When zircon-type NbBO₄(112) (outermost layer O, subsurface O and NbB, from the bulk band edges) is calculated with r2SCAN, the E_vac − E_VBM is 8.0 eV.
When scheelite-type LiScF₄(112) (outermost layer F, subsurface F and F, from the bulk band edges) is calculated with r2SCAN, the E_vac − E_VBM is 9.6 eV.